Computed values

| Compound | Symmetry | Theory | Remark | E_f [eV per atom] |
|---|---|---|---|---|
| AgAuZnSiS4 | I-4, No. 82 | DFT-HSE06 | - | -0.48 |
| Mg5Be2Se3Te4 | R3m, No. 160 | PET-OMat-S+D3(BJ) (machine-learned potential) | - | -0.80 |
| As2STe2 | P2/m | HSE06+D3(BJ) | doubtful: it includes the strain energy of another functional's geometry | 0.03 |
| HgMgTe2 | P3m1 | DFT (LDA) | - | -0.49 |
| TaNiGe | P4/nmm | DFT (LDA) | - | -0.45 |
| TaHf2S4Se2 | P3m1, No. 156 | HSE06+D3(BJ) | doubtful: it includes the strain energy of another functional's geometry | -1.37 |
| SrPdCuAsSb | P4/nmm, No. 129 | DFT-HSE06 | doubtful: it includes the strain energy of another functional's geometry | -0.72 |
| SiSeS | P4/mbm, No. 127 | DFT-PBEsol | - | 0.14 |
| ZnAuAlTe4 | I-4, No. 82 | PET-OMAD-S (machine-learned potential) | - | -0.15 |
| AlSiGe2C3N | Pm | DFT-HSE06 | - | -0.16 |
| Sn2BiScSe5 | Cmc2_1, No. 36 | DFT-PBEsol | - | -0.67 |
| Li2ZnGeO4 | I-42m, No. 121 | SevenNet-l3i5 (machine-learned potential) | - | -1.86 |
| NiAu5 | C2/m, No. 12 | DFT-r2SCAN | - | 0.06 |
| In3BP3As | P3m1, No. 156 | DFT-HSE06 | doubtful: it includes the strain energy of another functional's geometry | 0.02 |
| SrB2Te4 | I422, No. 97 | RPA@r2SCAN | doubtful: it includes the strain energy of another functional's geometry | -0.41 |
| Bi2RuTiO6 | R-3m, No. 166 | DFT-r2SCAN | - | -1.64 |
| Ti8Co3Cu5 | P4mm, No. 99 | DFT-HSE06 | doubtful | -0.16 |
| La2Cr2C3 | C2/m, No. 12 | DFT-r2SCAN | - | -0.25 |
| BaSrTl4Se4 | P2/m, No. 10 | DFT-HSE06 | doubtful: it includes the strain energy of another functional's geometry | -1.15 |
| SrCaAu2Ga2 | P-3m1, No. 164 | DFT (LDA) | doubtful: it includes the strain energy of another functional's geometry | -0.72 |
| WOI3 | C2/m | r2SCAN+rVV10 | - | -0.96 |
| C2HgN2Se2 | P21/c | r2SCAN+D3(BJ) | - | 0.35 |
| SrMg2As2O8 | R-3, No. 148 | LAK | doubtful: it includes the strain energy of another functional's geometry | -2.39 |
| WCrCo | Imma, No. 74 | RPA@r2SCAN | - | 0.07 |
| LaSr3Pd | I4mm, No. 107 | AM05 | - | -0.13 |
| Cs2Hg2Te3 | C2/m, No. 12 | PET-OMAD-S (machine-learned potential) | doubtful: it relaxed to a cell whose proportions differ from the given one's by over 8% | -0.57 |
| Hf4Ru5Li | P4/mmm | DFT-PBEsol | - | -0.50 |
| Al4Ti3O12 | R-3, No. 148 | TM | - | -3.09 |
| Au2PSe | R-3m, No. 166 | PET-OMAD-S (machine-learned potential) | - | 0.11 |
| In9GaPb2 | P4/mmm, No. 123 | BEEF-vdW | - | 0.01 |
| Y2Cu2Te | P-6m2, No. 187 | OFR2 | - | -0.76 |
| Nb3VPt8 | Immm | DFT-HSE06 | - | -0.77 |